Simulation summary

LiBiSe2 (lithium bismuth selenide) (P4/mmm) | r2SCAN+rVV10 | crystallographic density Dx 6.44 g/cm3 | E_compound − E_competing phases 90 meV per atom | cohesive energy 3.13 eV atom⁻¹ | density of states at the Fermi level 0.02 per eV per atom
cesium tin bromide (I4/mcm) | r2SCAN+rVV10 | crystallographic density Dx 4.29 g/cm3 | E_compound − E_competing phases 1 meV per atom | cohesive energy 3.09 eV atom⁻¹
LiYRh4H (lithium yttrium rhodium hydride) (F-43m) | GGA-PBEsol | crystallographic density Dx 8.10 g/cm3 | density of states at the Fermi level 0.76 per eV per atom
sodium orthoantimonate (P2/c) | r²SCAN | crystallographic density Dx 4.36 g/cm3 | E_compound − E_competing phases -95 meV per atom | cohesive energy 3.97 eV atom⁻¹